Calculated properties

crystal, system, theory, remark, ¹⁷O quadrupolar coupling constant C_Q [MHz]
amorphous InGaZnO4 generated with a cooling rate of 3 K/ps, "O atom (bonded to 1 In, 1 Ga and 1 Zn; 3.66 Å from the defect) at an O vacancy holding one H (charge -1; as H on metal; the missing O was bonded to 2 Ga and 1 Zn; nearest metals Zn at 1.4 Å, Ga at 1.4 Å, Ga at 2.0 Å, Zn at 3.4 Å and Zn at 3.7 Å)", HSE06 on r2SCAN geometries, "such values missed their lab check; a learned potential made the glass; it may ionize in a larger cell; metals trap two of the electrons, and in HSE06 such forms are almost never as stable as charge +1", 4.75